Simulation summary

compound & space group & method & remark & ΔE$_{mix}$ vs. Fm$\bar{3}$m NaI and Fm$\bar{3}$m NaH [meV/atom] \\
\hline
Na$_{2}$HI & P4/mmm & MS2 & doubtful: the cell and its end members may not have kept one structure & 206.4 \\